DFT results

PBEsol predicts that neutral Ti on the In site in tetragonal Hf2TiInC (space group #123) (30-atom supercell, elemental reference states) has an E_form of 0.97 eV.